α-SnO (P4/nmm), K on Sn's site next to interstitial H, charge 0 by DFT-r2SCAN (remark: such values missed their lab check, which had only other elements) -> defect-induced change in the 3d binding energy of one tin atom 2.5 Å from the center of the defect (initial-state model, relative to the perfect crystal) 0.15 eV, initial-state Sn 3d core-level shift (CLS) in binding energy vs. pristine bulk, mean over 2 atoms 2.6 Å from the defect centre 0.02 eV, initial-state Sn 3d core-level shift (CLS) in binding energy vs. pristine bulk, mean over 2 atoms 4.0 Å from the defect centre -0.18 eV, defect-induced change in the 3d binding energy of one tin atom 4.3 Å from the center of the defect (initial-state model, relative to the perfect crystal) 0.05 eV, defect-induced change in the 3d binding energy of one tin atom 4.5 Å from the center of the defect (initial-state model, relative to the perfect crystal) 0.06 eV, defect-induced change in the 3d binding energy of one tin atom 4.7 Å from the center of the defect (initial-state model, relative to the perfect crystal) 0.01 eV